DFT results

Crystal & Case & Functional & Remark & Result \\
\hline
clean Cu(100) surface & etch step CHF3(g) → CHF2 (on 1 Cu) + F (on 3 Cu) (CHF3 breaking its C-F bond), 1.01 nm² cell & rev-vdW-DF2//r2SCAN+rVV10 & not checked against measurements & adsorption energy before reaction (negative if bound) -0.13 eV; reaction energy (from the separated reactants to the product) 0.17 eV \\
interstitial oxygen in amorphous gallium zinc oxide (Ga:Zn = 5:1) & at a site where it rests at charge 0 as a peroxide ion, with O bonded to Ga at 1.90 Å, and O bonded to Ga at 1.92 Å, Ga at 2.01 Å, Fermi level at the conduction band minimum, against ½O2 & r2SCAN & a learned potential made the glass; not checked against measurements, and a related check on crystals missed; a single hole may be bound too weakly; one site in one model & formation energy (charge -1) -0.24 eV \\
amorphous form of InGaZnO4 & O atom (bonded to 2 In, 1 Ga and 1 Zn; to 1 In, 1 Ga and 1 Zn without the defect; 2.61 Å from the defect) at an O vacancy holding one H (charge +1; as H on metal; the missing O was bonded to 2 In and 1 Zn; nearest metals In at 2.1 Å, In at 2.1 Å, Zn at 2.3 Å, Ga at 2.9 Å and Zn at 3.1 Å) & LAK on r2SCAN geometries & such values missed their lab check; a learned potential made the glass; the structure isn't a minimum in HSE06 & quadrupole coupling C_Q of ¹⁷O 2.17 MHz \\
gas-phase dissociative electron attachment e⁻ + SiMe3(OCH2CF3) → SiMe2(OCH2CF3)⁻ + CH3 & - & B2GP-PLYP-D3(BJ)//ωB97X-D3(BJ) & not checked against measurements & thermochemical threshold energy at 0 K 2.62 eV \\
gaseous W(CO)3 & name: tricarbonyltungsten & ωB97X-D3(BJ) & - & Hirshfeld charge on the W atom 0.42 e; Hirshfeld charge on each carbonyl ligand -0.14 e \\
Ge(100)-2×1 with the dangling bond of every dimer atom saturated by one H & etch step (*Ge)2(*GeH)GeH + NH3(g) → (*Ge)2GeH(NH2) + *GeH2 (NH3 breaking the Ge-Ge dimer bond), 1.28 nm² cell & r2SCAN+rVV10 & not checked against measurements & adsorption energy before reaction (negative if bound) -0.23 eV; reaction energy (from the separated reactants to the product) 0.34 eV; reaction energy (from the separated reactants to the product, at the best site found) 0.28 eV \\
substitutional Ta on the Ti site at the 180° domain wall lying in the (100) plane of tetragonal BaTiO3 & with a and b clamped to SrTiO3, charge +1, defect at (0.5, 0.5, 0.5) of the non-polar parent's cell, one defect per 65 Å² of wall, wall moving held flat & PBEsol on r2SCAN+rVV10 geometries & not checked against measurements; uncorrected for its images' field, which can attract the wall & barrier for the wall to step through the defect (easier direction) 0.210 eV; barrier for the wall to step through the defect (harder direction) 0.210 eV; highest overall climb for the wall to pass the defect (easier direction) 0.314 eV; highest overall climb for the wall to pass the defect (harder direction) 0.314 eV \\
pristine (0001) facet of β-phase Si3N4 & surface Si atom (bonded to 3 N, and to O of the adsorbate; 1.7 Å below the adsorbate-free surface's top heavy atom; one of 2 alike) beside reacted O3 (split into O (on Si) and O2 (on N and Si)), coverage 0.67 per nm² & r2SCAN+rVV10 & the surface is metastable, as it has a lower form; other products may be lower & shortest bond length Si-N 1.72 Å; longest bond length Si-N 1.75 Å; bond length Si-O (to the adsorbate) 1.64 Å \\